Computed values

Task: estimate the r2SCAN meta-GGA result for Sn2Ge3SeTe4 in Cm (remark: doubtful: the gap is so narrow that the bands may be inverted).
Answer: electron effective mass m* 0.10 m_e

Q: What does HSE06 hybrid DFT give for Pb4CdTe5 in I4/m?
A: The calculated Eg^dir is 1.509 eV.

Q: What does HSEsol give for Cd8SSe4Te3 in P3m1?
A: The calculated largest Eg near the Fermi energy is 0.684 eV and the calculated energy separation between the highest filled and lowest empty states is 0.684 eV.

Task: estimate the PET-OMat-S (machine-learned potential) result for the (001) surface of TaGeSi in C2 (20.0 Å film).
Answer: specific surface energy 1.67 J m-2

Q: What does DFT (PBE) give for In4Al3GaP6As2 in Pm?
A: The hole effective mass mh* harmonically averaged over directions is 0.160 m_e and the energy relative to the composition-weighted average of In2Ga2P3As and In2Al2P3As in their R3m forms is 0.404 meV atom⁻¹.

Q: What does DFT (PBEsol) give for the (001) surface of ZrTiO4 (zirconium titanate) in C2/m (6.5 Å film)?
A: The specific surface energy is 1.15 J m-2.

Q: What does r2SCAN meta-GGA give for a neutral cadmium-on-magnesium antisite defect (site 3 of 4) in Mg4CdSe5 (magnesium cadmium selenide) in Cm (30-atom cell)?
A: The calculated largest Eg near the Fermi energy is 2.215 eV and the calculated energy separation between the highest filled and lowest empty states is 2.215 eV.

Q: What does DFT (PBEsol) give for the (110) surface of LaSb2 (lanthanum diantimonide) in Cmce (8.9 Å film)?
A: The work function φ is 3.61 eV.

Task: estimate the DFT (PBE) result for a neutral aluminum vacancy (4-fold site) in CaAl2CGe in P3m1 (30-atom cell).
Answer: max. displacement of host atoms 0.416 Å

Q: What does TPSS give for Bi2GaSbTe6 in Cm?
A: The mean density of states in a window of roughly ±0.4 eV centred on EF is 0.333 states/eV per atom.

Q: What does DFT (PBEsol) give for CoPd2Ni5Si8 (cobalt palladium nickel silicide) in Pm?
A: The ΔHf is -0.59 eV per atom.

Task: estimate the r2SCAN meta-GGA result for substitutional zinc on the platinum site in Ti2VPt intermetallic in Fm-3m (1 in 8).
Answer: mean density of states in a window of roughly ±0.4 eV centred on EF 0.765 states/eV per atom, spin polarization P close to the Fermi level -56.33 %, net magnetic moment of the simulation cell (spin only) 9.912 μB and largest atomic spin magnetic moment 1.932 μB

Task: estimate the SCAN result for MnW intermetallic in Pm-3m (remark: doubtful: it includes the strain energy of another functional's geometry).
Answer: enthalpy of mixing ΔH_mix with respect to pure Im-3m tungsten and Im-3m manganese 29.52 meV atom⁻¹

Q: What does DFT (PBEsol) give for HfSnGe2O8 in I-4?
A: The ΔHf is -2.15 eV per atom.

Task: estimate the r2SCAN meta-GGA result for Si6CSn3Ge2 in Cm (remark: doubtful: it includes the strain energy of another functional's geometry).
Answer: ΔHf 0.37 eV per atom

Q: What does SevenNet-l3i5 (machine-learned potential) give for Hf2Zr2Ni7Ge6 (hafnium zirconium nickel germanide) in Fmmm?
A: The ΔHf is -0.67 eV per atom.

Q: What does r2SCAN meta-GGA give for Mg6CdHgF16 in C2/m?
A: The calculated energy band gap is 3.98 eV.

Task: estimate the DFT (PBE) result for S substituting for C in Hf5C2N3 in C2/m (1 in 6) (remark: doubtful: it includes the strain energy of another functional's geometry).
Answer: substitution energy 0.56 eV

Q: What does DFT (PBEsol) give for a sheet of TaSe2 (tantalum diselenide)?
A: The work function φ is 5.44 eV.

Q: What does PBE+D3(BJ) give for silver on a lattice site in Au (gold) in Fm-3m (1 in 27) (remark: doubtful)?
A: The mean density of states in a window of roughly ±0.4 eV centred on EF is 0.343 states/eV per atom.

Q: What does r2SCAN meta-GGA give for the (110) surface of CsCl-type TiFe (6.2 Å film) (remark: doubtful)?
A: The mean density of states in a window of roughly ±0.2 eV centred on EF is 0.938 states/eV per atom.

Task: estimate the DFT (PBEsol) result for a neutral Ge vacancy in GeSi4C in P3m1 (24-atom cell) (remark: doubtful).
Answer: mean density of states in a window of roughly ±0.4 eV centred on EF 0.236 states/eV per atom

Q: What does PET-OMat-S (machine-learned potential) give for the (100) surface of MoFeP (molybdenum iron phosphide) in Pnma (11.7 Å film)?
A: The specific surface energy is 2.94 J m-2.

Q: What does DFT (PBE) give for a sheet of BiSbTa2Se8 (remark: doubtful: it includes the strain energy of another functional's geometry)?
A: The mixing energy relative to isostructural SbTaSe4 and BiTaSe4 sheets is 0.830 meV atom⁻¹.